Computed values

Formula; Case; Method; Remark; Arrhenius activation energy of desorption of the gaseous product (250 °C) [eV]; Log10 of the rate constant of desorption of the gaseous product in s⁻¹ (250 °C)
wurtzite CoO(0001) with 5.7 bridging OH per nm² (a model of cobalt's native oxide), carrying the product of MoOF4 → MoOF3* + F*; reaction MoOF3* + H2 → MoHOF2* + HF, 1.40 nm² cell, gas at 10 Pa; transition-state theory on rev-vdW-DF2//r2SCAN+rVV10; "not checked against measurements; its electronic state is in doubt; the precursor's own reaction is doubtful; this method nearly closes the oxide's gap"; 0.37; 12.5